Formula & Space group & Case & Functional & Remark & Result & observed \\
\hline
La$_{5}$Si$_{2}$Sb & #69 & - & DFT-PBEsol & - & unit-cell edge length a 11.33 Å; lattice parameter b 11.35 Å; c lattice constant 14.09 Å & - \\
Ag3PSe4 & Pmn21 & Ir substituting for P, 1 in 4 & TASK & - & computed largest gap near E$_{F}$ 0.613 eV; computed electronic gap between occupied and empty levels 0.613 eV & - \\
ScHfRhZn (110) surface & #99 & 4.6 Å thick film & optPBE-vdW & - & work function φ 3.95 eV & - \\
SrGeTeO6 & P312 & (11-20) surface, 5.1 Å film & DFT-PBEsol & - & valence band maximum below the vacuum level 6.08 eV & - \\
YCuMo$_{2}$O$_{8}$ & #2 & - & DFT (r2SCAN) & doubtful: the cell's symmetry or starting geometry may have kept it from a lower structure & E$_{onset}$ (α = 10 μm⁻¹) 1.669 eV; power reflection coefficient at 589 nm 29.33 %; n at 589 nm 2.700; extinction coefficient at 589 nm 1.261 & - \\
Sc$_{2}$Pd$_{2}$Ga (100) surface & #71 & 4.3 Å thick film & hybrid DFT (HSE06) & - & computed band gap 0.00 eV & - \\
Cu$_{2}$CoSiO$_{5}$ & #12 & - & DFT-PBEsol & - & DOS near E$_{F}$ (about ±0.4 eV) 0.576 states/eV per atom; spin polarization around the Fermi energy -32.83 %; largest on-site spin moment 2.498 Bohr magnetons & - \\
La$_{3}$FeGa$_{3}$Ge$_{2}$ & #189 & - & N12 & doubtful: it includes the strain energy of another functional's geometry & ΔH$_{f}$ -0.69 eV/atom & - \\
ScInLa$_{2}$Se$_{6}$ & #6 & - & DFT-PBEsol & doubtful: the cell and its end members may not have kept one structure & enthalpy of mixing ΔH$_{mix}$ from the P21/m end members ScLaSe$_{3}$ and InLaSe$_{3}$ 24.37 meV per atom & - \\
Rb$_{2}$FeF$_{5}$ & #123 & - & DFT-PBEsol & not the ground state & largest on-site spin moment 4.143 Bohr magnetons & Rb2FeF5 (Pnma): ordered moment = 3.4 μB (for Fe, extrapolated to low temperature, non-collinear, neutron diffraction) \\
NbV2Sn2S10 & P-3m1 & Sb substituting for Sn, 1 in 6 & r2SCAN+D3(BJ) & - & unit-cell edge length a 3.471 Å; c lattice constant 28.99 Å; average distance from the dopant site to its 6 nearest neighbors 2.544 Å; change in cell volume per atom 0.181 % & - \\
Mg$_{2}$PdGa$_{3}$ (10$\bar{1}$0) surface & #194 & 9.0 Å thick film & DFT-PBEsol & - & work function φ 3.90 eV & - \\
LaIr$_{2}$Ga$_{2}$ (100) surface & #129 & 4.3 Å thick film & MS-PBEl & doubtful: it includes the strain energy of another functional's geometry & specific surface energy 1.30 J/m² & - \\
HfZrTaS$_{6}$ & #149 & sheet, 2 ML & HSE06+D3(BJ) & - & computed band gap 0.00 eV & - \\
TiMo$_{6}$ (001) surface & #69 & 15.4 Å thick film & DFT (LDA) & doubtful: it includes the strain energy of another functional's geometry & specific surface energy 3.37 J/m² & - \\
Pd$_{5}$Ni$_{2}$ & #139 & - & r2SCAN+SOC & - & net spin moment 0.45 μB/atom & - \\